formula & symmetry & case & theory & remark & energy relative to the most stable terrace site [eV] \\
\hline
Cu & Fm$\bar{3}$m, cubic & atomic Cl adsorbate on the (111)-oriented surface, hcp-hollow adsorption of Cl midway between close-packed steps (type B, triangular microfacet), 3-fold coordinated by terrace Cu, Cl–Cl spacing 7.6 Å in the step direction, unreconstructed vicinal (332) with 11.7 Å terraces & RPBE on rescaled PBEsol geometries & not checked against measurements & 0.00 \\